DFT-HSE06 run on PdPtGe [I-4m2], (100) surface, 4.0 Å film (remark: doubtful: it includes the strain energy of another functional's geometry) finished: surface formation energy = 1.2 J/m²
HSE06@PBE run on tetragonal AuBr3Cs perovskite(100), slab thickness = 3.8 Å finished: CBM depth below vacuum = 4.8 eV
DFT-r2SCAN run on SrNi2Ge [P63/mmc], Ag substituting for Ni, 1 in 16 finished: length of lattice vector a = 4.120 Å, cell parameter along the c axis = 10.51 Å, mean dopant–neighbour distance over the 6 closest atoms = 2.604 Å, per-atom volume change ΔV/V0 = 1.530 %
DFT-r2SCAN run on Cu10Sn3 [P63/m], In substituting for Sn, 1 in 6 (remark: doubtful) finished: ΔE_sub = -0.3 eV
SOGGA run on NaSrAs [F-43m], (110) surface, 12.6 Å film finished: surface formation energy = 0.6 J/m²
PET-MAD-S 1.6 (machine-learned potential) run on Ti8Al7Ge (titanium aluminum germanide) [Immm, #71], close dopant pair finished: E_int of the pair (< 0 for attraction) = 0.100 eV
r²SCAN+D3(BJ) run on In2Al3P2As3 [Cm], neutral Al vacancy (next to 2 As and 2 P), 30-atom cell finished: theoretical widest DOS gap near the Fermi level EF = 1.559 eV, theoretical electronic gap between occupied and empty levels = 0.000 eV
DFT-r2SCAN run on Cs2Ge3Te5(010) [C2/m, #12], slab thickness = 4.3 Å finished: avg. NN distance rNN = 2.848 Å, film thickness measured between the outermost atomic centers = 3.357 Å, shortest interatomic distance = 2.530 Å
SOGGA run on ScZr12Zn3 [P4/mmm], Hf substituting for Zr (site 3 of 5), 1 in 24 finished: mean density of states in a window of roughly ±0.4 eV centred on EF = 1.079 states/eV per atom
DFT-PBEsol run on La-Ir-Cu compound La2Ir2Cu [Immm, #71] finished: volume per atom = 21 Å³ per atom
DFT-r2SCAN run on Hf3Cu4Si2 [P-62m], (10-10) surface, 5.4 Å film finished: WF = 3.6 eV
DFT-HSE06 run on AuIn4Sb (gold indium antimonide) [R-3m, #166], (11-20) surface plane, slab thickness = 6.9 Å (remark: doubtful: it includes the strain energy of another functional's geometry) finished: surface formation energy = 0.4 J/m²
DFT-PBEsol run on Ba2HgAsSb [P21/m], (010) surface, 7.1 Å film finished: CBM depth below vacuum = 3.1 eV
SevenNet-l3i5 (machine-learned potential) run on Y5AuSe4 (yttrium gold selenide) [I4/m, #87] finished: elastic tensor component C44 = 8.31 GPa, Hill-averaged Poisson ratio = 0.331, polycrystalline longitudinal elastic wave velocity vl = 3.734 km s⁻¹, transverse elastic wave velocity in the polycrystal = 1.877 km s⁻¹, Debye temperature derived from elastic moduli = 214.5 K
DFT-PBEsol run on Ca2AuCu3Ge4 (calcium gold copper germanide) [P-4m2, #115], neutral Au-on-Ge antisite (site 1 of 3), 30 atoms/cell finished: mean density of states in a window of roughly ±0.4 eV centred on EF = 0.387 states/eV per atom
DFT-HSE06 run on half-Heusler TiNiGe [F-43m], (110) surface, 7.9 Å film finished: theoretical band gap = 0.4 eV